Computed values

With r2SCAN+D3(BJ)-ATM, we obtain for the point defect Sc_Ca (4-fold site) in Ca4N2Pd [No. 63] (site fraction 1/16) an energy of substitution of -0.57 eV.
Calculations on the point defect N_S in HfS2Se2Ti [No. 12] (site fraction 1/12) with rVV10 yield an energy of substitution of 0.99 eV.
With MACE-MPA-0 (machine-learned potential), we obtain for the point defect Rh_Co in Co4IrZr [No. 216] (site fraction 1/16) an energy of substitution of 0.16 eV.
Calculations on the point defect Si_Ge in Ge2InPd7 [No. 69] (site fraction 1/6) with r2SCAN+SOC (remark: doubtful: it includes the strain energy of another functional's geometry) yield an energy of substitution of -0.60 eV.
With r2SCAN, we obtain for the point defect Au_Cu in Cu4MgY [No. 216] (site fraction 1/16) an energy of substitution of -0.74 eV.
Calculations on Hf substituting for Ti in TiRh3 [Pm-3m] (1 in 8) with PBEsol yield an energy of substitution of -0.26 eV.
Calculations on the point defect Ta_In in chalcopyrite copper indium sulfide [No. 122] (site fraction 1/8) with AM05 (remark: doubtful: it includes the strain energy of another functional's geometry) yield an energy of substitution of 1.26 eV.
Calculations on the point defect Nb_Ti (14-fold site) in SnTi2 [No. 194] (site fraction 1/24) with HSE06 yield an energy of substitution of 0.14 eV.